Calculated properties

Task: estimate the perturbation theory (r²SCAN) result for GaAlSb2 (R3m).
Answer: electronic permittivity, as AMSET was given it 12.5

Q: What does perturbation theory (r²SCAN) give for rhombohedral ordered Sn0.2Ge0.8Te (R3m) (temperature: 600, bands: hse06, carriers: holes, doping: 19)?
A: The electronic permittivity, as AMSET was given it is 38.9.

Task: estimate the perturbation theory (r²SCAN) result for cubic La1 Pt1 Sb1 (F-43m) (temperature: 900, bands: hse06, carriers: holes, doping: 19).
Answer: electronic permittivity, as AMSET was given it 20.2

Q: What does perturbation theory (r²SCAN) give for hexagonal Cs2 K1 Sb1 (P63/mmc) (temperature: 600, bands: hse06, carriers: holes, doping: 19)?
A: The electronic permittivity, as AMSET was given it is 6.1.

Task: estimate the perturbation theory (r²SCAN) result for zinc-blende gallium mononitride (F-43m) (temperature: 300, bands: hse06, carriers: holes, doping: 19).
Answer: electronic permittivity, as AMSET was given it 5.5

Q: What does perturbation theory (r²SCAN) give for Sb2Te2S (R3m) (temperature: 300, bands: hse06, carriers: holes, doping: 19)?
A: The electronic permittivity, as AMSET was given it is 28.0.

Q: What does perturbation theory (r²SCAN) give for monoclinic As1 Be1 P1 Sn1 (Cc)?
A: The electronic permittivity, as AMSET was given it is 10.6.

Task: estimate the perturbation theory (r²SCAN) result for Ca4SbBr5 (C2/m).
Answer: electronic permittivity, as AMSET was given it 3.9

Task: estimate the perturbation theory (r²SCAN) result for orthorhombic Sb2Se3 (Pnma) (temperature: 600, bands: hse06, carriers: electrons, doping: 19).
Answer: electronic permittivity, as AMSET was given it 14.9

Q: What does perturbation theory (r²SCAN+U) give for monoclinic Cd2 Ni1 O4 (C2/m) (temperature: 600, bands: hse06, carriers: holes, doping: 19)?
A: The electronic permittivity, as AMSET was given it is 8.2.

Task: estimate the perturbation theory (r²SCAN) result for orthorhombic Pd1 S1 Se1 (P212121) (temperature: 900, bands: hse06, carriers: electrons, doping: 19).
Answer: electronic permittivity, as AMSET was given it 13.3

Task: estimate the perturbation theory (r²SCAN) result for Ag2CdSiTe4 (I-4) (temperature: 600, bands: hse06, carriers: holes, doping: 19).
Answer: electronic permittivity, as AMSET was given it 9.0

Task: estimate the perturbation theory (r²SCAN) result for monoclinic S1 Se2 (P2/c) (temperature: 900, bands: hse06, carriers: electrons, doping: 19).
Answer: electronic permittivity, as AMSET was given it 6.4

Q: What does perturbation theory (r²SCAN) give for In4S3 (C2/m) (temperature: 900, bands: hse06, carriers: holes, doping: 19)?
A: The electronic permittivity, as AMSET was given it is 6.3.

Q: What does perturbation theory (r²SCAN) give for tetragonal Ag2 Hg1 Si1 Te4 (I-4) (temperature: 600, bands: hse06, carriers: holes, doping: 19)?
A: The electronic permittivity, as AMSET was given it is 10.8.

Q: What does perturbation theory (r²SCAN) give for La2YAlTe6 (Cmc21) (temperature: 900, bands: hse06, carriers: holes, doping: 19)?
A: The electronic permittivity, as AMSET was given it is 8.1.